Simulation summary

crystal	system	theory	remark	ground-state Bader charge of Ru [e]	Bader charge of Ru with the core hole (hole charge included) [e]
O-precovered Ru(0001) (0.25 ML, hcp sites, 2×2)	surface Ru atom (bonded to O and 9 Ru, and to N of the adsorbate; 0.9 Å below the adsorbate-free surface's top heavy atom; one of 2 alike) beside the adsorbed product of the step Ti(NMe2)4 → Ti(NMe2)3* + NMe2*, adsorbed at an areal density of 0.99/nm²	r²SCAN on r²SCAN+rVV10 geometries	the product may have lower forms	0.29	-0.01